With rVV10, we obtain for monoclinic SbScSeTe2 [C2/m] a volume of 30.9 Å³ per atom.